Task: estimate the DFT-r2SCAN result for the LuSn/amorphous ZrO2 interface (remark: a learned potential made the glass).
Answer: electrode work function (WF) after interface cleavage 3.21 eV and work of separation W_sep without relaxation 2.76 J m⁻²

Task: estimate the r2SCAN+rVV10 result for the Cs2S3(010) [Cmc21]/InTaO4(110) [P2/c] interface.
Answer: separation work 0.623 J m⁻², shortest film–substrate distance 2.53 Å and dipole potential step across the interface -1.69 eV

Q: What does DFT-r2SCAN give for CaSc2Te4 (space group Pnma)?
A: The enthalpy of formation is -1.55 eV/atom.

Task: estimate the r2SCAN+rVV10 result for P6/mmm YSi2(10-11) on Cmc21 Ag5SbS4(010) (remark: this method failed a lab check: work of separation).
Answer: separation work 1.08 J m⁻²

Q: What does r2SCAN+rVV10 with HSE06 band edges give for CuInS2(110) [I-42d] on ZnSe(110) [F-43m]?
A: The VBO (CuInS2 − ZnSe) is 0.365 eV and the CBO (CuInS2 − ZnSe) is -0.788 eV.

Task: estimate the r2SCAN+rVV10 with HSE06 band edges result for BeO(10-10) [P63mc] on MgSe(100) [Fm-3m].
Answer: VBO (BeO − MgSe) -3.45 eV and CBO (BeO − MgSe) 3.60 eV

Q: What does r2SCAN+rVV10 give for the LaZn(110) [Pm-3m]/BaTiO3(100) [P4mm] interface (remark: this method failed a lab check: work of separation)?
A: The separation work is 2.84 J m⁻².

Task: estimate the r2SCAN+rVV10 with HSE06 band edges result for a BiOCl/PdS2 van der Waals heterostructure.
Answer: CBO (BiOCl − PdS2) -0.707 eV